1. AgPt3AlGa [Pmc21]: SevenNet-l3i5 (machine-learned potential) GH 33.25 GPa, VRH-averaged elastic modulus E 93.55 GPa, highest Γ-point phonon frequency of the simulation cell 390.2 cm⁻¹, Hill-averaged Poisson ratio 0.407, speed of sound (longitudinal, polycrystalline) 3.887 km/s, polycrystalline shear wave velocity 1.541 km/s
2. CaMgYZn [P4mm]: PET-OMAD-S (machine-learned potential) GH 22.01 GPa, VRH-averaged elastic modulus E 55.40 GPa, elastic stiffness coefficient c11 57.25 GPa, elastic stiffness coefficient c12 28.68 GPa, elastic stiffness coefficient c13 31.26 GPa, elastic stiffness coefficient c33 48.08 GPa
3. RhAuGa3 [C2/m]: PET-MAD-S 1.6 (machine-learned potential) (remark: doubtful) GH 32.66 GPa, VRH-averaged elastic modulus E 88.91 GPa, Hill-averaged Poisson ratio 0.361, speed of sound (longitudinal, polycrystalline) 3.838 km/s, polycrystalline shear wave velocity 1.789 km/s, Debye temperature from elastic constants 235.3 K
4. SnPbCd8Se2Te8 [Cmmm]: PET-MAD-S 1.6 (machine-learned potential) GH 24.45 GPa, VRH-averaged elastic modulus E 62.96 GPa, highest Γ-point phonon frequency of the simulation cell 125.4 cm⁻¹, E_mix (ref. SnCd4SeTe4 and PbCd4SeTe4, both I4/mmm) 0.086 meV per atom, Hill-averaged Poisson ratio 0.288, speed of sound (longitudinal, polycrystalline) 3.403 km/s
5. YFe2BSi [I4mm]: PET-OMat-S (machine-learned potential) GH 67.55 GPa, VRH-averaged elastic modulus E 170.8 GPa, elastic stiffness coefficient c11 214.5 GPa, elastic stiffness coefficient c12 67.01 GPa, elastic stiffness coefficient c13 103.1 GPa, elastic stiffness coefficient c33 130.1 GPa
6. ordered K0.5Na0.5Sr0.5Ca0.5Br3 [R3]: r2SCAN GH 7.72 GPa, VRH-averaged elastic modulus E 20.62 GPa, elastic stiffness coefficient c11 30.83 GPa, elastic stiffness coefficient c12 16.92 GPa, elastic stiffness coefficient c13 16.68 GPa, elastic stiffness coefficient c33 27.18 GPa
7. ZrTi2MoGe8 [C222]: PET-OMAD-S (machine-learned potential) GH 89.30 GPa, VRH-averaged elastic modulus E 217.0 GPa, highest Γ-point phonon frequency of the simulation cell 291.7 cm⁻¹, E_mix (ref. ZrTiGe4 and TiMoGe4, both F222) -12.18 meV per atom, Hill-averaged Poisson ratio 0.215, speed of sound (longitudinal, polycrystalline) 5.709 km/s
8. Cu4Ag2Al9 [C2]: EAM (force field) GH 36.19 GPa, VRH-averaged elastic modulus E 97.80 GPa, highest Γ-point phonon frequency of the simulation cell 289.1 cm⁻¹, E_mix (ref. Ag2Al3 and Cu2Al3, both Immm) 4.311 meV per atom, Hill-averaged Poisson ratio 0.351, speed of sound (longitudinal, polycrystalline) 5.577 km/s
9. Al2Ga2NPAs2 [C2]: GFN1-xTB (tight binding) GH 35.42 GPa, VRH-averaged elastic modulus E 90.95 GPa, E_mix (ref. Ga4NPAs2 and Al4NPAs2, both I-42m) -46.65 meV per atom, Hill-averaged Poisson ratio 0.284, empirically estimated Vickers hardness 5.349 GPa, speed of sound (longitudinal, polycrystalline) 5.316 km/s
10. PdNiAuIn2 [P3m1]: MACE-MPA-0 (machine-learned potential) GH 26.91 GPa, VRH-averaged elastic modulus E 73.43 GPa, elastic stiffness coefficient c11 126.6 GPa, elastic stiffness coefficient c12 83.98 GPa, elastic stiffness coefficient c13 52.47 GPa, elastic stiffness coefficient c33 182.5 GPa
11. CsPbInBr4Cl2 [C2]: SevenNet-l3i5 (machine-learned potential) GH 3.74 GPa, VRH-averaged elastic modulus E 9.84 GPa, highest Γ-point phonon frequency of the simulation cell 200.6 cm⁻¹, E_mix (ref. CsPbInCl6 and CsPbInBr6, both P312) 1.101 meV per atom, Hill-averaged Poisson ratio 0.315, speed of sound (longitudinal, polycrystalline) 1.943 km/s
12. MnFe2Co3Ni4 [Pmm2]: MEAM (force field) GH 77.48 GPa, VRH-averaged elastic modulus E 204.5 GPa, highest Γ-point phonon frequency of the simulation cell 296.5 cm⁻¹, E_mix (ref. MnFe5Ni4 and MnCo5Ni4, both Pmmm) -10.52 meV per atom, Hill-averaged Poisson ratio 0.320, speed of sound (longitudinal, polycrystalline) 5.872 km/s
13. ordered Mg0.2Cd0.2Hg0.6S [R3m]: PET-OMAD-S (machine-learned potential) GH 15.20 GPa, VRH-averaged elastic modulus E 41.95 GPa, elastic stiffness coefficient c11 84.70 GPa, elastic stiffness coefficient c12 48.60 GPa, elastic stiffness coefficient c13 42.33 GPa, elastic stiffness coefficient c33 87.74 GPa
14. Mg5La2Sc [I4/mmm]: MACE-MPA-0 (machine-learned potential) GH 17.99 GPa, VRH-averaged elastic modulus E 46.17 GPa, elastic stiffness coefficient c11 69.11 GPa, elastic stiffness coefficient c12 2.26 GPa, elastic stiffness coefficient c13 33.25 GPa, elastic stiffness coefficient c33 45.75 GPa
15. Fe4CoSb4 [I4/m]: SevenNet-l3i5 (machine-learned potential) GH 13.63 GPa, VRH-averaged elastic modulus E 38.47 GPa, elastic stiffness coefficient c11 91.72 GPa, elastic stiffness coefficient c12 78.74 GPa, elastic stiffness coefficient c13 53.85 GPa, elastic stiffness coefficient c33 97.79 GPa
16. ordered In0.6Al0.4P0.2Sb0.8 [Cm]: PBEsol GH 25.32 GPa, VRH-averaged elastic modulus E 65.11 GPa, Hill-averaged Poisson ratio 0.286, empirically estimated Vickers hardness 3.823 GPa, speed of sound (longitudinal, polycrystalline) 4.088 km/s
17. ordered Ti2PdSi0.5Ge1.5 [Amm2]: PET-OMAD-S (machine-learned potential) GH 71.20 GPa, VRH-averaged elastic modulus E 183.1 GPa, highest Γ-point phonon frequency of the simulation cell 383.7 cm⁻¹, E_mix (ref. Ti2PdSi2 and Ti2PdGe2, both P4/mbm) 0.876 meV per atom, Hill-averaged Poisson ratio 0.286, speed of sound (longitudinal, polycrystalline) 5.772 km/s
18. Co3Ag3Cu2 [R3m]: PET-OMat-S (machine-learned potential) GH 40.67 GPa, VRH-averaged elastic modulus E 110.3 GPa, elastic stiffness coefficient c11 213.8 GPa, elastic stiffness coefficient c12 108.3 GPa, elastic stiffness coefficient c13 77.74 GPa, elastic stiffness coefficient c33 197.6 GPa
19. Fe3Ni5 [Cmmm]: EAM (force field) GH 61.26 GPa, VRH-averaged elastic modulus E 161.6 GPa, highest Γ-point phonon frequency of the simulation cell 308.3 cm⁻¹, Hill-averaged Poisson ratio 0.319, speed of sound (longitudinal, polycrystalline) 5.194 km/s, polycrystalline shear wave velocity 2.678 km/s
20. Co5Al5Ga [Imm2]: MACE-MPA-0 (machine-learned potential) GH 96.26 GPa, VRH-averaged elastic modulus E 241.5 GPa, highest Γ-point phonon frequency of the simulation cell 360.4 cm⁻¹, E_mix (ref. Co5Ga6 and Co5Al6, both Immm) -5.803 meV per atom, Hill-averaged Poisson ratio 0.254, speed of sound (longitudinal, polycrystalline) 6.945 km/s
21. MgGa2 [I4/mmm]: PET-OMat-S (machine-learned potential) GH 4.89 GPa, VRH-averaged elastic modulus E 14.10 GPa, elastic stiffness coefficient c11 51.71 GPa, elastic stiffness coefficient c12 28.14 GPa, elastic stiffness coefficient c13 40.76 GPa, elastic stiffness coefficient c33 57.95 GPa
22. SnSi8C [R3m]: PET-MAD-S 1.6 (machine-learned potential) GH 48.03 GPa, VRH-averaged elastic modulus E 122.0 GPa, Hill-averaged Poisson ratio 0.270, empirically estimated Vickers hardness 7.252 GPa, speed of sound (longitudinal, polycrystalline) 7.067 km/s, polycrystalline shear wave velocity 3.970 km/s
23. Ti2Mn3Si [P6_3/mmc]: PET-OMat-S (machine-learned potential) GH 88.78 GPa, VRH-averaged elastic modulus E 230.2 GPa, elastic stiffness coefficient c11 313.8 GPa, elastic stiffness coefficient c12 147.4 GPa, elastic stiffness coefficient c13 110.1 GPa, elastic stiffness coefficient c33 333.2 GPa
24. MgHfTiAg [Cmm2]: MACE-MPA-0 (machine-learned potential) GH 40.41 GPa, VRH-averaged elastic modulus E 104.2 GPa, elastic stiffness coefficient c11 148.9 GPa, elastic stiffness coefficient c12 28.03 GPa, elastic stiffness coefficient c13 70.43 GPa, elastic stiffness coefficient c33 103.4 GPa